Simulation summary

r2SCAN+rVV10 run on Ge2As2Te5 [P-3m1], substitutional Pd impurity at the Ge site, substitution level 1/8 finished: calculated gap between filled and empty levels = 0.000 eV
r2SCAN+rVV10 run on Mg2PdAu8 [C2/m], (001) surface, 12.4 Å film finished: calculated band gap = 0.00 eV